- dangling bond of N3≡Ga• type near the GaN(0001)/Al2SiO5 interface, 0.9 Å into the GaN from interface 1, the Ga face, (0001), of GaN against Al2SiO5, total charge +1, reaction: Ga-H + H on an anion → bare Ga + H2: r2SCAN (remark: one path at one site in one model; the reactants have a lower arrangement; not checked against measurements) initial state (IS) energy with the zero set at the noninteracting neutral dangling bond, gas-phase H2 and GaN valence-band-edge hole -1.72 eV
- N-Ga3 dangling bond near the polar GaN/Si3N4 interfaces, 0.8 Å into the GaN from interface 2, the N face, (000-1), of GaN against Si3N4, total charge +1, reaction: N-H + H on an anion → bare N + H2: HSE06 (remark: one path at one site in one model; a lower spin state wasn't relaxed; not checked against measurements) initial state (IS) energy with the zero set at the noninteracting neutral dangling bond, gas-phase H2 and GaN valence-band-edge hole -5.93 eV
- N-Ga3 dangling bond near the polar GaN/SiO2 interfaces, 0.8 Å into the GaN from interface 2, the N face, (000-1), of GaN against SiO2, total charge +1, reaction: N-H + H on an anion → bare N + H2: HSE06 (remark: one path at one site in one model; not checked against measurements) initial state (IS) energy with the zero set at the noninteracting neutral dangling bond, gas-phase H2 and GaN valence-band-edge hole -5.18 eV
- three-Ga-backed N dangling-bond trap near the Al2O3-on-GaN(0001) interface, 1.0 Å into the GaN from interface 2, the N face, (000-1), of GaN against Al2O3, total charge +1, reaction: among the atoms of N-H + H on an anion, a step that breaks N-H, O-H, Al-O, Al-O and Al-O and forms N-H, O-Al and O-H: HSE06 (remark: one path at one site in one model; the reactants have a lower arrangement; not checked against measurements) initial state (IS) energy with the zero set at the noninteracting neutral dangling bond, gas-phase H2 and GaN valence-band-edge hole -3.52 eV